Zn3Cd3S4Se2 (space group P3m1) by Stillinger-Weber (force field) (remark: without LO-TO splitting) => highest optical phonon frequency at Γ 442 cm^-1
Au3Ni (space group P4/mmm), under biaxial strain of -3% in the (001) plane by r2SCAN meta-GGA (remark: without LO-TO splitting) => highest optical phonon frequency at Γ 216 cm^-1
ZnCuTiMg (space group F-43m), under biaxial strain of +1% in the (110) plane by r2SCAN meta-GGA => cell volume per atom 15.3 Å3/atom
AgPtSc2 (space group P4/mmm) by HSE06 hybrid DFT (remark: doubtful: it includes the strain energy of another functional's geometry) => enthalpy of formation -0.86 eV/atom
MgHg4Se5 (space group I-4m2), on the lattice of MgHg4S5 by HISS => theoretical energy band gap 1.00 eV
Cr5V3 (space group P4/mmm) by r2SCAN meta-GGA => a-axis length 2.872 Å, unit-cell edge length c 11.58 Å, D_calc 7.177 g/cm3, mean nearest-neighbour (NN) spacing 2.470 Å
AgLiPd2Nb2 (space group Amm2) by BEEF-vdW => cell volume per atom 16.5 Å3/atom
Ru2Ni (space group I4/mmm) by PBEsol+DMFT => theoretical energy band gap 0.00 eV